{"formula": "Co3CuGa4", "sg": "P4/mmm, no. 123", "xc": "r2SCAN+rVV10", "formation energy [eV/atom]": -0.16}
{"formula": "Rh2Ir7HgSn8Bi2", "sg": "R-3m, no. 166", "xc": "r2SCAN meta-GGA", "volume [Å³/atom]": 20.8}